Computed values

Al2Cd2F12LiNa (I4_1/acd); r2SCAN+rVV10; theoretical density: 4.28 g/cm3; energy above the convex hull of competing phases: 50 meV/atom; cohesive energy: 4.55 eV/atom
AuGaMg (P-62m); r2SCAN; theoretical density: 9.10 g/cm3; energy above the convex hull of competing phases: -34 meV/atom; cohesive energy: 3.11 eV/atom; density of states at the Fermi level: 0.27 per eV per atom
CmZrO4 (Fd-3m); r2SCAN; theoretical density: 9.26 g/cm3; energy above the convex hull of competing phases: 57 meV/atom; cohesive energy: 6.80 eV/atom
Cu5Sn4 (C2); r2SCAN; theoretical density: 8.33 g/cm3; energy above the convex hull of competing phases: 37 meV/atom; cohesive energy: 3.58 eV/atom; density of states at the Fermi level: 0.33 per eV per atom
Cs2CuTe4V (Fddd); r2SCAN+rVV10; theoretical density: 4.95 g/cm3; energy above the convex hull of competing phases: 7 meV/atom; cohesive energy: 3.32 eV/atom
BiCsKS2 (Pc); r2SCAN+rVV10; theoretical density: 4.08 g/cm3; energy above the convex hull of competing phases: 82 meV/atom; cohesive energy: 3.08 eV/atom
K3O5W (Pnma); r2SCAN+U; theoretical density: 3.56 g/cm3; energy above the convex hull of competing phases: 80 meV/atom
C5Sc2Ta3 (C2/m); r2SCAN; theoretical density: 10.00 g/cm3; energy above the convex hull of competing phases: -8 meV/atom; cohesive energy: 7.84 eV/atom; density of states at the Fermi level: 0.18 per eV per atom